Relaxed structures from a DFT study of Ge on Sb's site at the Sb core of the 30° Shockley partial in GaSb (F-43m)

They can include metastable forms and reference structures, such as a clean host or a free molecule. Learned potentials proposed many of the starting structures, and made any amorphous part.

The defect in the dipole's cell (Ga288GeSb287), relaxed in r2SCAN:
576
Lattice="23.1983 -21.2788 1.0439 21.9976 21.2788 -0.9209 0 0 17.3492" pbc="T T T"
Sb 13.517 10.18 -0.389
Ga 16.041 11.053 -0.251
Ga 31.075 11.073 -0.314
Sb 18.599 6.634 -0.2
Sb 26.128 6.624 -0.166
Ga 21.109 7.509 -0.165
Ga 28.623 7.507 -0.223
Sb 21.084 10.166 -0.18
Sb 28.592 10.159 -0.229
Ga 23.59 11.047 -0.175
Sb 16.071 13.718 -0.221
Ga 26.095 14.592 -0.17
Sb 23.704 3.084 -0.079
Ga 18.658 3.978 -0.127
Ga 26.198 3.971 -0.106
Sb 23.595 13.704 -0.137
Ga 18.593 14.595 -0.148
Sb 26.128 17.247 -0.089
Sb 18.662 17.255 -0.058
Ga 21.185 18.153 -0.033
Sb 13.987 -0.483 0.128
Ga 16.429 0.438 0.055
Ga 23.823 0.43 0.052
Ga 14.023 -3.137 0.31
Ga 29.066 -3.097 0.265
Sb 31.693 -7.503 0.434
Sb 34.228 -3.878 0.434
Ga 11.609 -6.805 0.494
Ga 34.211 -6.565 0.535
Sb 11.612 -4.198 0.484
Sb 9.081 -7.576 0.636
Ga 6.615 -3.119 0.758
Ga 36.774 -3.038 0.928
Sb 6.675 -0.445 0.894
Ga 4.24 0.475 1.032
Sb 44.603 -0.458 1.179
Ga 42.126 0.446 1.248
Sb 4.578 3.117 1.303
Sb 36.937 -0.392 1.41
Ga 7.141 3.973 1.367
Sb 7.186 6.639 1.479
Ga 37.319 4.057 1.623
Sb 37.356 6.695 1.66
Ga 9.72 7.497 1.691
Sb 10.355 -0.67 1.849
Sb 12.355 3.031 1.824
Sb 34.834 3.219 1.827
Ga 32.362 7.568 1.799
Sb 32.342 10.206 1.825
Ga 12.256 11.096 1.752
Ga 14.854 3.968 1.946
Sb 14.808 6.631 1.86
Sb 29.887 6.636 1.936
Sb 17.31 10.175 1.932
Ga 27.341 11.042 1.947
Ga 29.947 3.981 2.005
Sb 22.37 6.624 2.013
Ga 17.324 7.514 1.954
Ga 24.872 7.505 2.003
Sb 24.842 10.16 1.99
Ga 19.824 11.052 1.986
Sb 19.841 13.712 2.025
Sb 27.336 13.694 1.979
Ga 22.352 14.597 2.041
Sb 32.52 -0.436 2.132
Sb 19.935 3.09 2.065
Sb 27.462 3.088 2.066
Ga 22.437 3.969 2.077
Sb 22.407 17.255 2.132
Ga 24.915 18.152 2.104
Sb 25.128 -0.454 2.212
Ga 12.704 0.411 2.249
Ga 20.083 0.439 2.242
Ga 27.621 0.434 2.169
Ga 22.772 -17.268 2.347
Sb 17.596 -0.45 2.284
Sb 20.267 -18.167 2.383
Sb 22.838 -14.612 2.432
Ga 25.351 -13.728 2.441
Ga 22.831 -6.642 2.442
Sb 22.768 -3.986 2.371
Ga 17.746 -3.103 2.397
Ga 25.271 -3.107 2.375
Ga 17.851 -13.707 2.496
Sb 17.854 -11.057 2.522
Sb 25.372 -11.068 2.475
Ga 20.353 -10.176 2.475
Ga 27.888 -10.189 2.521
Sb 20.329 -7.522 2.458
Sb 27.879 -7.529 2.495
Ga 15.312 -6.657 2.538
Sb 15.267 -4.006 2.481
Sb 30.353 -3.979 2.478
Ga 32.863 -3.054 2.531
Ga 30.394 -6.64 2.577
Ga 10.344 -3.218 2.59
Sb 32.943 -11.099 2.686
Ga 12.849 -10.211 2.661
Sb 12.831 -7.57 2.687
Sb 35.477 -7.502 2.739
Ga 34.811 0.706 2.663
Ga 7.831 -6.699 2.82
Sb 7.852 -4.058 2.874
Ga 38.01 -6.655 2.98
Ga 8.152 0.426 2.956
Sb 38.067 -3.993 3.071
Ga 40.615 -3.127 3.163
Sb 3.066 -0.458 3.207
Ga 0.592 0.453 3.282
Sb 40.892 -0.472 3.401
Ga 38.424 0.394 3.508
Sb 8.439 3.049 3.527
Sb 38.541 3.086 3.736
Ga 36.113 7.563 3.848
Ga 11 3.876 3.915
Sb 10.996 6.57 3.892
Sb 13.517 10.178 3.95
Ga 33.628 4.172 3.987
Sb 33.591 6.779 3.98
Ga 13.513 7.497 4.003
Ga 31.094 11.061 4.019
Sb 18.594 6.628 4.139
Ga 28.633 7.519 4.11
Sb 28.598 10.171 4.106
Ga 16.038 11.059 4.088
Sb 16.06 13.727 4.121
Sb 16.144 3.087 4.158
Sb 31.209 3.092 4.158
Ga 18.657 3.97 4.214
Ga 26.201 3.97 4.229
Sb 26.139 6.626 4.168
Ga 21.105 7.507 4.173
Sb 21.085 10.166 4.156
Ga 23.592 11.05 4.162
Sb 23.606 13.709 4.198
Ga 18.584 14.596 4.196
Ga 26.111 14.597 4.165
Sb 26.165 17.257 4.243
Ga 31.277 0.41 4.311
Sb 23.709 3.087 4.255
Sb 18.642 17.256 4.294
Ga 21.162 18.151 4.313
Sb 21.387 -0.45 4.396
Sb 28.805 -0.455 4.393
Ga 16.278 0.44 4.425
Ga 23.873 0.434 4.373
Sb 24.006 -18.162 4.51
Ga 26.53 -17.265 4.521
Ga 21.507 -3.104 4.531
Sb 13.778 -0.477 4.535
Ga 19.024 -17.272 4.569
Sb 19.087 -14.614 4.647
Sb 26.602 -14.607 4.614
Ga 21.588 -13.725 4.608
Sb 21.602 -11.066 4.641
Ga 24.109 -10.185 4.639
Sb 24.09 -7.527 4.621
Ga 26.601 -6.652 4.648
Ga 19.075 -6.644 4.628
Sb 19.016 -3.991 4.562
Sb 26.543 -3.995 4.568
Ga 14.004 -3.124 4.645
Ga 29.05 -3.101 4.61
Ga 29.128 -13.73 4.678
Sb 29.16 -11.064 4.703
Ga 16.606 -10.18 4.703
Sb 16.582 -7.532 4.691
Sb 14.119 -11.083 4.795
Ga 31.685 -10.18 4.827
Sb 31.699 -7.502 4.77
Ga 11.546 -6.636 4.841
Sb 11.512 -3.967 4.844
Sb 34.247 -3.88 4.768
Ga 34.22 -6.566 4.869
Sb 9.073 -7.57 4.972
Ga 6.679 -3.139 5.091
Ga 36.817 -3.081 5.245
Sb 6.937 -0.473 5.187
Ga 34.899 0.7 5.178
Ga 4.435 0.448 5.327
Sb 44.518 -0.458 5.549
Ga 42.038 0.448 5.635
Sb 4.603 3.107 5.629
Sb 37.184 -0.463 5.693
Ga 7.149 3.973 5.687
Sb 7.196 6.64 5.803
Ga 37.345 4.062 5.919
Sb 37.366 6.7 5.995
Ga 9.727 7.496 6.021
Sb 34.875 3.199 6.077
Ga 12.256 11.097 6.09
Sb 12.318 3.023 6.187
Sb 14.796 6.616 6.204
Ga 32.354 7.578 6.183
Sb 32.34 10.214 6.184
Ga 14.842 3.947 6.293
Ga 29.938 3.985 6.305
Sb 22.374 6.625 6.348
Sb 29.88 6.641 6.275
Ga 17.316 7.504 6.292
Ga 24.875 7.503 6.336
Sb 17.306 10.167 6.266
Sb 24.841 10.157 6.327
Ga 19.823 11.045 6.322
Ga 27.34 11.035 6.287
Sb 27.328 13.685 6.325
Sb 32.746 -0.379 6.413
Sb 19.943 3.091 6.401
Sb 27.454 3.088 6.406
Ga 22.442 3.97 6.414
Sb 19.845 13.705 6.357
Ga 22.356 14.595 6.373
Ga 24.925 18.157 6.429
Ga 20.115 0.44 6.539
Sb 22.416 17.253 6.457
Sb 17.635 -0.454 6.559
Sb 25.091 -0.457 6.579
Ga 27.571 0.434 6.551
Sb 20.252 -18.165 6.726
Ga 22.761 -17.266 6.689
Sb 22.765 -3.989 6.715
Ga 17.752 -3.107 6.72
Ga 25.266 -3.11 6.717
Sb 22.833 -14.609 6.771
Ga 17.858 -13.704 6.829
Ga 25.345 -13.719 6.781
Sb 25.373 -11.061 6.812
Ga 20.355 -10.175 6.816
Sb 20.326 -7.522 6.803
Sb 27.889 -7.518 6.831
Ga 22.828 -6.643 6.784
Sb 15.271 -4.009 6.802
Sb 30.377 -3.958 6.809
Ga 12.57 0.416 6.763
Sb 17.856 -11.055 6.864
Ga 27.892 -10.181 6.86
Ga 15.319 -6.662 6.862
Ga 30.408 -6.624 6.91
Ga 32.892 -3.016 6.852
Sb 32.945 -11.101 7.021
Ga 12.85 -10.217 6.962
Sb 12.835 -7.577 6.954
Sb 35.472 -7.501 7.081
Ga 10.312 -3.258 7.134
Ga 7.823 -6.72 7.167
Ga 38.002 -6.651 7.332
Sb 7.82 -4.082 7.254
Sb 38.047 -3.986 7.439
Ga 40.59 -3.115 7.515
Sb 3.117 -0.451 7.472
Ga 7.94 0.474 7.487
Ga 0.64 0.455 7.56
Sb 10.292 -0.668 7.753
Sb 40.771 -0.452 7.797
Ga 38.283 0.483 7.946
Sb 8.396 3.087 7.886
Sb 38.513 3.143 8.087
Sb 10.984 6.578 8.236
Ga 36.11 7.571 8.183
Ga 10.981 3.889 8.277
Ga 33.643 4.011 8.299
Sb 33.626 6.668 8.306
Ga 13.507 7.499 8.343
Sb 13.516 10.178 8.286
Sb 28.592 10.158 8.446
Ga 16.041 11.051 8.424
Ga 31.076 11.07 8.36
Sb 16.164 3.085 8.498
Sb 31.176 3.121 8.484
Ga 18.665 3.981 8.549
Sb 18.601 6.636 8.476
Sb 26.128 6.624 8.509
Ga 21.111 7.51 8.51
Ga 28.623 7.506 8.452
Sb 21.085 10.167 8.495
Ga 23.591 11.047 8.5
Sb 16.07 13.717 8.454
Sb 23.594 13.704 8.538
Ga 18.593 14.595 8.527
Ga 26.095 14.59 8.506
Ga 31.404 0.477 8.555
Sb 23.704 3.084 8.597
Ga 26.198 3.971 8.569
Sb 26.125 17.246 8.587
Sb 18.662 17.255 8.617
Ga 21.185 18.153 8.643
Sb 28.911 -0.446 8.689
Ga 16.455 0.446 8.737
Ga 23.821 0.43 8.728
Sb 24.017 -18.162 8.838
Ga 26.54 -17.267 8.848
Sb 14.012 -0.48 8.834
Sb 21.331 -0.45 8.751
Ga 19.021 -17.268 8.915
Sb 26.606 -14.609 8.943
Ga 21.586 -13.724 8.949
Sb 18.998 -3.986 8.904
Sb 26.555 -3.987 8.903
Ga 21.492 -3.103 8.87
Ga 29.066 -3.096 8.94
Sb 19.083 -14.61 8.988
Ga 29.134 -13.74 9.011
Sb 21.606 -11.066 8.98
Sb 29.161 -11.071 9.039
Ga 16.594 -10.182 9.041
Ga 24.113 -10.182 8.979
Sb 16.564 -7.53 9.034
Sb 24.098 -7.525 8.957
Ga 19.059 -6.641 8.969
Ga 26.61 -6.645 8.984
Ga 14.036 -3.144 8.983
Sb 14.094 -11.059 9.135
Sb 31.693 -7.504 9.109
Sb 34.228 -3.878 9.109
Ga 31.684 -10.183 9.162
Ga 11.612 -6.822 9.176
Ga 34.211 -6.565 9.21
Sb 11.626 -4.21 9.185
Sb 9.08 -7.578 9.313
Ga 6.616 -3.13 9.444
Ga 36.774 -3.038 9.603
Sb 6.658 -0.453 9.602
Ga 4.221 0.476 9.718
Sb 44.605 -0.458 9.855
Ga 42.128 0.445 9.923
Sb 4.573 3.119 9.98
Sb 36.937 -0.392 10.084
Ga 7.131 3.982 10.054
Sb 7.184 6.646 10.155
Ga 37.319 4.057 10.297
Sb 37.356 6.695 10.334
Ga 9.72 7.496 10.369
Ga 12.256 11.095 10.428
Sb 12.354 3.037 10.514
Sb 34.833 3.22 10.502
Sb 14.807 6.632 10.537
Ga 32.362 7.569 10.474
Sb 32.342 10.207 10.501
Ga 14.858 3.97 10.626
Sb 29.887 6.637 10.611
Ga 17.324 7.514 10.63
Sb 17.309 10.175 10.607
Ga 27.341 11.04 10.623
Sb 10.367 -0.678 10.68
Sb 19.936 3.09 10.743
Sb 27.462 3.089 10.741
Ga 29.947 3.981 10.68
Sb 22.37 6.624 10.688
Ga 24.872 7.504 10.679
Sb 24.842 10.159 10.666
Ga 19.825 11.052 10.661
Sb 19.841 13.712 10.7
Sb 27.334 13.691 10.656
Ga 22.352 14.597 10.718
Sb 32.52 -0.436 10.806
Ga 27.621 0.434 10.843
Ga 22.438 3.969 10.752
Sb 22.408 17.255 10.807
Ga 24.916 18.152 10.785
Sb 25.129 -0.454 10.886
Ga 20.082 0.439 10.922
Ga 22.772 -17.268 11.023
Sb 22.768 -3.987 11.046
Sb 17.593 -0.448 10.975
Ga 12.737 0.428 10.961
Sb 20.268 -18.167 11.058
Sb 22.839 -14.612 11.107
Ga 25.351 -13.728 11.118
Sb 25.373 -11.069 11.15
Ga 20.354 -10.176 11.15
Sb 20.329 -7.522 11.133
Ga 22.831 -6.642 11.116
Ga 17.746 -3.102 11.073
Ga 25.271 -3.107 11.05
Ga 17.851 -13.707 11.171
Sb 17.855 -11.057 11.198
Ga 27.889 -10.191 11.197
Sb 27.879 -7.53 11.17
Ga 15.31 -6.654 11.214
Sb 15.265 -4.001 11.166
Sb 30.353 -3.98 11.152
Ga 32.863 -3.054 11.205
Ga 12.849 -10.21 11.339
Ga 30.394 -6.64 11.251
Ga 10.35 -3.265 11.305
Ga 34.811 0.706 11.336
Sb 32.942 -11.1 11.361
Sb 12.829 -7.568 11.375
Sb 35.477 -7.503 11.414
Ga 7.829 -6.707 11.5
Sb 7.847 -4.067 11.561
Ga 38.01 -6.656 11.655
Sb 38.066 -3.993 11.745
Ga 8.11 0.44 11.675
Ga 40.615 -3.128 11.838
Sb 3.064 -0.459 11.897
Ga 0.59 0.453 11.961
Sb 40.891 -0.472 12.075
Ga 38.423 0.394 12.182
Sb 8.438 3.06 12.207
Sb 38.541 3.086 12.41
Ga 36.113 7.562 12.523
Ga 11.006 3.874 12.619
Sb 10.994 6.568 12.569
Sb 13.516 10.177 12.625
Ga 33.627 4.172 12.662
Sb 33.591 6.779 12.655
Ga 13.511 7.496 12.681
Ga 31.094 11.064 12.695
Sb 16.141 3.086 12.84
Sb 31.209 3.092 12.833
Sb 18.593 6.627 12.815
Sb 26.139 6.626 12.844
Ga 21.104 7.507 12.849
Ga 28.634 7.521 12.785
Sb 21.085 10.165 12.832
Sb 28.599 10.172 12.782
Ga 23.592 11.05 12.838
Ga 16.037 11.059 12.764
Sb 16.059 13.727 12.796
Ga 26.111 14.598 12.844
Sb 23.71 3.087 12.931
Ga 18.654 3.969 12.891
Ga 26.202 3.97 12.904
Sb 23.606 13.709 12.873
Ga 18.583 14.596 12.871
Sb 26.169 17.256 12.92
Ga 23.875 0.435 13.048
Ga 31.277 0.41 12.985
Sb 18.641 17.255 12.969
Ga 21.161 18.151 12.988
Sb 21.388 -0.45 13.072
Sb 28.806 -0.455 13.067
Ga 16.256 0.438 13.115
Sb 24.007 -18.162 13.186
Ga 19.024 -17.272 13.244
Ga 26.531 -17.266 13.203
Sb 19.014 -3.99 13.239
Sb 26.543 -3.996 13.243
Ga 21.505 -3.104 13.205
Sb 19.087 -14.614 13.321
Sb 26.602 -14.608 13.291
Ga 21.588 -13.725 13.283
Sb 21.602 -11.067 13.316
Ga 24.109 -10.185 13.314
Sb 24.09 -7.528 13.295
Ga 26.601 -6.652 13.323
Ga 19.074 -6.643 13.303
Ga 13.988 -3.11 13.322
Ga 29.05 -3.101 13.284
Sb 13.748 -0.461 13.271
Ga 29.129 -13.733 13.362
Sb 29.161 -11.066 13.38
Ga 16.606 -10.178 13.377
Sb 16.581 -7.529 13.367
Sb 31.699 -7.502 13.445
Sb 34.247 -3.88 13.442
Sb 14.12 -11.084 13.471
Ga 31.685 -10.18 13.502
Ga 11.543 -6.621 13.529
Ga 34.22 -6.566 13.543
Sb 11.502 -3.954 13.576
Sb 9.074 -7.568 13.654
Ga 6.683 -3.137 13.784
Ga 36.817 -3.081 13.919
Sb 6.947 -0.477 13.907
Ga 34.899 0.7 13.852
Ga 4.447 0.445 14.014
Sb 44.513 -0.459 14.225
Ga 42.035 0.448 14.31
Sb 4.607 3.106 14.308
Sb 37.184 -0.463 14.367
Ga 7.157 3.96 14.386
Sb 7.199 6.631 14.484
Ga 37.346 4.062 14.593
Sb 37.366 6.699 14.669
Ga 9.727 7.497 14.7
Sb 34.875 3.199 14.751
Ga 12.256 11.098 14.765
Sb 12.306 2.981 14.869
Sb 14.79 6.607 14.88
Sb 29.88 6.641 14.95
Ga 32.354 7.579 14.858
Sb 17.304 10.164 14.941
Sb 32.34 10.214 14.859
Ga 14.817 3.934 14.968
Ga 29.938 3.986 14.979
Sb 22.374 6.625 15.022
Ga 17.309 7.5 14.967
Ga 24.875 7.505 15.011
Sb 24.843 10.16 15.002
Ga 19.821 11.043 14.997
Ga 27.342 11.042 14.962
Sb 19.844 13.704 15.032
Sb 27.336 13.692 15.001
Ga 22.355 14.594 15.049
Sb 32.746 -0.379 15.087
Sb 19.942 3.091 15.077
Sb 27.455 3.089 15.081
Ga 22.441 3.97 15.088
Sb 22.416 17.253 15.132
Ga 24.925 18.156 15.105
Sb 17.633 -0.455 15.236
Ga 20.113 0.439 15.213
Ga 27.572 0.434 15.226
Sb 25.093 -0.457 15.253
Sb 20.251 -18.165 15.401
Ga 22.761 -17.266 15.365
Sb 22.833 -14.609 15.446
Sb 22.764 -3.989 15.389
Ga 17.744 -3.108 15.395
Ga 25.266 -3.11 15.391
Ga 17.858 -13.704 15.503
Ga 25.345 -13.72 15.457
Sb 17.856 -11.054 15.538
Sb 25.374 -11.061 15.487
Ga 20.354 -10.175 15.49
Ga 27.892 -10.181 15.536
Sb 20.326 -7.522 15.477
Sb 27.889 -7.518 15.506
Ga 15.317 -6.655 15.536
Ga 22.828 -6.644 15.458
Sb 15.264 -4.004 15.477
Sb 30.377 -3.958 15.484
Ga 32.892 -3.016 15.527
Ga 12.374 0.342 15.484
Ga 12.85 -10.216 15.636
Sb 12.836 -7.578 15.631
Ga 30.408 -6.624 15.584
Sb 32.944 -11.101 15.696
Sb 35.472 -7.501 15.756
Ga 7.828 -6.697 15.845
Ga 10.309 -3.079 15.847
Sb 7.854 -4.062 15.936
Ga 38.002 -6.651 16.007
Sb 38.046 -3.986 16.113
Sb 3.112 -0.452 16.148
Ga 40.589 -3.115 16.19
Ga 8.123 0.394 16.176
Ga 0.638 0.455 16.234
Ge 10.288 -0.68 16.409
Sb 40.77 -0.451 16.472
Ga 38.281 0.483 16.621
Sb 8.41 3.048 16.567
Sb 38.513 3.143 16.761
Ga 10.972 3.894 16.939
Sb 10.988 6.58 16.91
Ga 36.11 7.569 16.857
Ga 33.643 4.01 16.973
Sb 33.626 6.667 16.98
Ga 13.507 7.501 17.016
Ga 31.405 0.477 17.23
Sb 16.158 3.08 17.168
Sb 31.176 3.121 17.159
Sb 21.333 -0.451 17.422
Sb 28.911 -0.446 17.364
Sb 24.017 -18.162 17.513
Ga 26.541 -17.269 17.524
Ga 21.491 -3.104 17.543
Ga 19.02 -17.268 17.59
Sb 26.607 -14.61 17.618
Ga 21.585 -13.724 17.624
Sb 24.098 -7.524 17.632
Ga 19.059 -6.641 17.643
Sb 18.997 -3.987 17.576
Sb 26.554 -3.986 17.577
Sb 19.082 -14.61 17.662
Ga 29.136 -13.741 17.687
Sb 21.606 -11.066 17.654
Sb 29.162 -11.072 17.714
Ga 16.594 -10.181 17.715
Ga 24.113 -10.182 17.653
Sb 16.564 -7.53 17.706
Ga 26.609 -6.644 17.658
Sb 14.095 -11.061 17.808
Ga 31.684 -10.183 17.837
